Simulation summary

Calculations on Al on Si's site next to a vacancy of Si in diamond cubic Si [Fd-3m] (charge 0, spin 1/2, about C2h symmetry, nucleus: Si with 4 Si at 2.34 to 2.36 Å, 2.36 Å from the atom with the most spin, mean of 4 alike) with DD-PBE0 on HSE06 geometries (remark: sensitive to the k-mesh; the isotropic part lacks core polarization) yield a ²⁹Si a_iso of -3.26 MHz and an anisotropic HF interaction constant b for ²⁹Si (defined by A∥ = a + 2b) of -2.27 MHz.

With HSE06, we obtain for F on C's site next to a vacancy of Si in 4H-SiC [P63mc] (4H polytype, charge -2, spin 1/2, on the hexagonal site of Si and the quasi-cubic site of C, about C1 symmetry, nucleus: Si with 4 C at 1.84 to 1.89 Å, 1.84 Å from the atom with the most spin) (remark: the isotropic part lacks core polarization) a ²⁹Si a_iso of 31.8 MHz and an anisotropic HF interaction constant b for ²⁹Si (defined by A∥ = a + 2b) of 0.81 MHz.

Calculations on interstitial C in beta-Si3N4 [P63/m] (charge 0, spin 1, about Cs symmetry, nucleus: Si with 3 N at 1.72 to 1.73 Å and 1 C at 1.86 Å, 2.55 Å from the atom with the most spin, mean of 2 alike) with PBEsol on HSE06 geometries (remark: the isotropic part lacks core polarization) yield a ²⁹Si a_iso of -82.8 MHz and an anisotropic HF interaction constant b for ²⁹Si (defined by A∥ = a + 2b) of -4.92 MHz.